Calculated properties

* In6Al (space group C2/m), (001) surface, 9.4 Å film: r2SCAN+D3(BJ)-ATM (remark: doubtful: it includes the strain energy of another functional's geometry) surface energy 0.56 J/m2
* PdAuSn8 (space group C222), (010) surface, 17.4 Å film: DFT (PBEsol) surface energy 0.46 J/m2
* B1 lead sulphide, (1 1 0) slab, film thickness 10.6 Å: PET-MAD-S 1.6 (machine-learned potential) surface energy 0.54 J/m2
* YSc₂In₂N₅ (space group Imm2), (0 1 0) slab, film thickness 6.9 Å: DFT (PBE) (remark: doubtful: it includes the strain energy of another functional's geometry) surface energy 0.92 J/m2
* Zr₄CuHg (space group P4/mmm), (1 0 1) slab, film thickness 9.3 Å: DFT (PBE) surface energy 1.67 J/m2
* MoGeSi (space group I4mm), (110) surface, 11.4 Å film: MACE-MPA-0 (machine-learned potential) surface energy 1.53 J/m2
* InSb (space group Pmmn), (010) surface, 17.5 Å film: DFT (PBEsol) (remark: doubtful: it includes the strain energy of another functional's geometry) surface energy 0.44 J/m2
* HfMoN₂ (space group P6̄m2), (112̄0) slab, film thickness 7.2 Å: PET-OMat-S (machine-learned potential) surface energy 1.37 J/m2
* cubic gallium monophosphide, (1 1 0) slab, film thickness 11.7 Å: MS2 (remark: doubtful: it includes the strain energy of another functional's geometry) surface energy 0.88 J/m2 [lab value: surface energy = 1.9 J/m² (zinc-blende, (110) face)]
* rutile-type silicon(IV) oxide, (1 0 0) slab, film thickness 16.9 Å: revPBE+D3(BJ) (remark: doubtful: it includes the strain energy of another functional's geometry) surface energy 1.62 J/m2 [lab value: SiO2 (amorphous): mean surface energy = 0.259 J/m² (296 K, surface in air, HF solution calorimetry)]
* Ni₃Sn₄ (space group C2/m), (0 0 1) slab, film thickness 14.9 Å: DFT-LDA surface energy 1.17 J/m2
* ordered Cd₀.₅Hg₀.₅Te (space group R3m), (112̄0) slab, film thickness 9.2 Å: PBE+D3(BJ) surface energy 0.38 J/m2
* WC-type molybdenum mononitride, (112̄0) slab, film thickness 8.6 Å: DFT (PBEsol) (remark: doubtful: it includes the strain energy of another functional's geometry) surface energy 2.23 J/m2
* Sr₂AgO₄ (space group I4/mmm), (0 0 1) slab, film thickness 6.2 Å: SevenNet-l3i5 (machine-learned potential) surface energy 0.58 J/m2
* MgPtO₂ (space group R3̄m), (112̄0) slab, film thickness 8.9 Å: DFT (PBE) surface energy 0.91 J/m2
* ordered Hf₀.₇₅Zr₀.₂₅ (space group P6̄m2), (112̄0) slab, film thickness 4.8 Å: DFT (PBE) surface energy 1.77 J/m2
* BiTaTe4 (space group Pmn21), (100) surface, 7.7 Å film: DFT (PBEsol) surface energy 0.29 J/m2
* CdI2-type rhodium ditelluride, (101̄0) slab, film thickness 13.5 Å: PET-OMAD-S (machine-learned potential) surface energy 0.81 J/m2
* Ba₂Si (dibarium silicide) (space group Fm3̄m), (1 1 1) slab, film thickness 4.6 Å: PET-OMat-S (machine-learned potential) surface energy 0.28 J/m2
* TaHgS₂ (space group R3̄m), (112̄0) slab, film thickness 5.0 Å: PET-MAD-S 1.6 (machine-learned potential) surface energy 0.59 J/m2
* TiRuTe (space group F4̄3m), (1 1 0) slab, film thickness 8.6 Å: r2SCAN meta-GGA surface energy 1.38 J/m2
* PtS (platinous sulfide) (space group P4₂/mmc), (1 0 1) slab, film thickness 12.1 Å: PET-OMat-S (machine-learned potential) surface energy 0.80 J/m2
* LaSbO₄ (lanthanum orthoantimonate) (space group Pbcn), (0 1 0) slab, film thickness 19.4 Å: r2SCAN meta-GGA surface energy 1.04 J/m2
* CoWP (space group Pnma), (0 0 1) slab, film thickness 6.7 Å: DFT (PBE) surface energy 2.45 J/m2
* CdSiBi₂ (space group I4̄2d), (1 1 0) slab, film thickness 6.9 Å: PET-OMat-S+D3(BJ) (machine-learned potential) surface energy 0.41 J/m2
* MoNi (space group P4/mmm), (1 1 0) slab, film thickness 11.1 Å: DFT (PBE) (remark: doubtful: it includes the strain energy of another functional's geometry) surface energy 2.47 J/m2
* ordered GaP₀.₅As₀.₅ (space group P3m1), (112̄0) slab, film thickness 3.9 Å: revPBE (remark: doubtful: it includes the strain energy of another functional's geometry) surface energy 0.41 J/m2
* WAl₁₂ (space group Im3̄), (0 0 1) slab, film thickness 3.8 Å: PET-OMat-S (machine-learned potential) surface energy 1.23 J/m2
* In₃NAs₂ (space group Imm2), (1 0 0) slab, film thickness 4.0 Å: DFT (PBE) (remark: doubtful: it includes the strain energy of another functional's geometry) surface energy 0.37 J/m2
* rock-salt tantalum(IV) carbide (space group Fm3̄m), (1 1 0) slab, film thickness 4.8 Å: MACE-MPA-0 (machine-learned potential) surface energy 2.85 J/m2 [lab value: TaC (phase not stated): mean surface energy = 1.29 J/m² (1373 K)]
* perovskite gadolinium scandium oxide, (1 0 0) slab, film thickness 8.7 Å: DFT (PBE) surface energy 1.13 J/m2
* Nb3AsP2 (space group Imm2), (010) surface, 10.1 Å film: DFT (PBE) surface energy 2.39 J/m2